First-principles data

| crystal | symmetry | case | theory | result |
|---|---|---|---|---|
| Ti2PdSn | Fm-3m | - | PBEsol | heat of formation -0.38 eV atom⁻¹ |
| triclinic Al2BiAsO6 | P-1, #2 | - | r²SCAN0 | average volume per atom 13.7 Å3/atom |
| FeCoAs$_4$ | P2/m | - | r2SCAN | crystal density 7.49 g/cm³; energy relative to the most stable decomposition products 18 meV/atom; cohesive energy E$_c$ 3.69 eV atom⁻¹; density of states at the Fermi energy 0.12 per eV per atom |
| Ta$_3$MoS$_8$(0001) | P6$_3$/mmc | slab: large | r2SCAN | H adsorption energy (r2SCAN) 0.14 eV |